r2SCAN+SOC gives the (110) surface of BaSr4Ca (P4/mmm) (6.7 Å film) (remark: doubtful: the cells may differ in a second way, such as a distortion that only some of them made, so their differences needn't come from the stated change) a WF of 2.5 eV.

HSE06 gives ScGe₂ (scandium digermanide) (C2/c) a DOS near EF (about ±0.4 eV) of 0.321 states/eV per atom.

HSE06+D3(BJ) gives a neutral Au vacancy (site 1 of 2) in AuGaTe2 (P1) (32-atom cell) a computed largest Eg near the Fermi energy of 0.484 eV and a computed HOMO-LUMO gap of 0.000 eV.

PBEsol gives a (11-20)-oriented Al₄CuNi₂ surface (R-3m) (film 6.1 angstroms in thickness) a DOS near EF (about ±0.2 eV) of 0.439 states/eV per atom.

PBEsol predicts that the (11-20) surface of beta-USi2 (P6/mmm) (10.0 Å film) has a specific surface energy of 1.5 J/m².

r²SCAN predicts that a (110)-oriented Al₂CuCo₂ surface (I4/mmm) (film 6.0 angstroms in thickness) has a net magnetization of 0.6 μ_B/atom.

r2SCAN+SOC predicts that Zr2AuAl2 (P4/mbm) has a DOS near EF (about ±0.4 eV) of 0.382 states/eV per atom.

r²SCAN predicts that a (110)-oriented film of Ni₂LiSi (ca. 10 Å thick) has a DOS near EF (about ±0.2 eV) of 0.531 states/eV per atom.

PET-MAD-S 1.6 (machine-learned potential) predicts that Y2ScN3 (P-3m1) has an E_form of -2.0 eV atom⁻¹.

r2SCAN+SOC gives ZrSiGe (Pm) a DOS near EF (about ±0.4 eV) of 0.285 states/eV per atom and an excess enthalpy over a mechanical mixture of Cmcm ZrSi₂ and Cmcm ZrGe₂ of 16.03 meV per atom.

HSE06 predicts that the (010) surface of Ga2AlP3 (Cc) (17.3 Å film) has a computed Eg of 1.8 eV.

HSE06 predicts that MnAg3S4 (I-42m) has a DOS near EF (about ±0.2 eV) of 0.271 states/eV per atom, a spin polarisation in the vicinity of the Fermi level of 98.46 % and a maximum spin magnetic moment on a single atom of 3.154 μB.

r²SCAN predicts that Sc₄AsSeS₂ (Cmmm) has an average distance from S to its 6 nearest neighbors of 2.681 Å.

HSE06 gives a (100)-oriented Pd₂HfSi₂ surface (I4/mmm) (film 7.8 angstroms in thickness) a computed Eg of 0.0 eV.

r²SCAN gives a (100)-oriented CoUAs₂ surface (P4/nmm) (film 3.9 angstroms in thickness) a net magnetization of 0.3 μ_B/atom.

r²SCAN gives a (110)-oriented ordered Ge₀.₇₅Si₀.₂₅ surface (I-42d) (4.0 Å slab, dangling bonds saturated with H) an ionization potential of 5.1 eV.